Simulation summary

We ran PBEsol on zb-GaN:Fe with Fe on 4.17% of cation sites (stress-free, one quasi-random Ga46Fe2N48 cell) (remark: not checked against measurements) and found that its energy relative to the wurtzite phase is 10.8 meV per formula unit.

We ran HSE06 on r2SCAN+rVV10 geometries on B3-type GaN with cation-site occupancies of 12.5% Mg and 12.5% Ge (stress-free, one quasi-random Ga36Mg6Ge6N48 cell) (remark: not checked against measurements) and found that its energy relative to the wurtzite phase is -6.2 meV per formula unit.

We ran HSE06 on r2SCAN+rVV10 geometries on B3-type GaN with cation-site occupancies of 25% Ca and 25% Sn (stress-free, one quasi-random Ga24Ca12Sn12N48 cell) (remark: not checked against measurements) and found that its energy relative to the wurtzite phase is 59.3 meV per formula unit.

We ran HSE06 on r2SCAN+rVV10 geometries on layered hexagonal phase of AlN containing magnesium at 16.7% and tin at 16.7% of the cation sites, constrained to stay flat (stress-free, one quasi-random Al32Mg8Sn8N48 cell) (remark: not checked against measurements) and found that its energy relative to the wurtzite phase is 222.8 meV per formula unit.